DFT results

r2SCAN+D3(BJ) run on Zr₃TaTe₈ (space group R3̄m, rhombohedral), sheet, N = 2 layers finished: mean distance to the nearest neighbour = 2.851 Å, height between the outermost atoms = 10.66 Å, mean spacing of the layers = 7.018 Å
HISS run on CoPSe (space group Pca21), (100) surface, 11.0 Å film finished: theoretical band gap = 1.37 eV
DFT (r2SCAN) run on Ti₆GeSi₂ (space group P6̄2m, hexagonal), (101̄0) surface, film thickness 11.9 Å finished: density of states within about 0.2 eV of the Fermi level = 0.855 states/eV per atom
DFT (r2SCAN) run on CaMgRh₂Ge₂ (space group C2/m, monoclinic), neutral calcium vacancy, 24 atoms per supercell finished: mean outward shift of the defect site's first shell of neighbours = -0.018 Å, largest shift of a host atom = 0.085 Å
hybrid DFT (HSE06) run on Pd₃NiSi₄ (space group Pm, monoclinic), neutral silicon-on-palladium antisite defect (site 3 of 3), 32-atom host supercell, chemical potentials taken from the elemental phases (remark: doubtful: it includes the strain energy of another functional's geometry) finished: formation energy = 2.92 eV
GW (G0W0@r2SCAN) run on Pb5SnSSe5 (space group P1) finished: theoretical widest gap near the Fermi level = 0.452 eV, theoretical gap between filled and empty levels = 0.452 eV
DFT (r2SCAN) run on Mg₄RhNi (space group P4/mmm, tetragonal), neutral rhodium vacancy, 24 atoms per supercell finished: mean outward shift of the defect site's first shell of neighbours = -0.006 Å, largest shift of a host atom = 0.043 Å
hybrid DFT (HSE06) run on Li₂TlAsS₄ (space group I4̄2m, tetragonal), (100) surface, film thickness 13.2 Å finished: electron affinity = 3.93 eV